Computed values

Task: estimate the ωB97X-D3(BJ) result for gaseous RhH2Br(CO)3.
Answer: dipole moment 4.41 D

Task: estimate the ωB97X-D3(BJ) result for gaseous TaH3Br2.
Answer: dipole moment 1.37 D